Computed values

formula & symmetry & system & functional & remark & result \\
\hline
SrGe2As2 & - & neutral Vac_Ge in a sheet, periodic cell with 35 atoms & HSEsol & doubtful & E_vac − E_CBM 5.00 eV \\
Cu2Au7 & P-31m & - & DFT-HSE06 & doubtful: it includes the strain energy of another functional's geometry & formation energy from the elements -0.03 eV atom⁻¹ \\
cubic BaFeO3 & Pm-3m & Ni substituting for Fe, 1 in 7 & DFT-r2SCAN & doubtful: the cells may differ in a second way, such as a distortion that only some of them made, so their differences needn't come from the stated change & a 3.949 Å; change in average atomic volume 0.777 % \\
tetragonal ScZrSe & P4/nmm & - & TM & - & average DOS within approximately ±0.2 eV of the Fermi level 0.940 states/eV per atom \\